Computed values

According to r2SCAN with HSE06 band edges, a v_O center in K3B6O10Br (R3m) (at (0, 0, 0.66) on Wyckoff site 3a, growth optimized to form this defect) (remark: further charges may be stable) has a formation energy with Fermi level in mid gap of 3.06 eV.
At the r2SCAN+rVV10 with HSE06 band edges level, a Br_i center in lithium calcium yttrium bromide (LiCaYBr6) (P-31c) (in the growth environment that most promotes this defect) shows a formation energy with Fermi level in mid gap of 1.35 eV.